Computed values

formula & system & functional & remark & Zn 2p3/2 relative binding energy (substrate line set to zero) [eV] & initial-state Zn 2p3/2 chemical shift referenced to the substrate signal [eV] \\
\hline
hydroxylated wurtzite ZnO(0001), with 5.6 bridging OH per nm² & surface Zn atom (bonded to 4 O; 1.3 Å below the adsorbate-free surface's top heavy atom) beside intact adsorbed HCOOH, coverage 0.92 per nm² & r2SCAN ΔSCF on r2SCAN+rVV10 geometries & the slab has an unscreened polarization field; the slab's own field lowers the top's lines by roughly 0.2 eV against the substrate's; at best metastable, as a reacted form is lower; a bond of the surface opens & 0.71 & 0.49 \\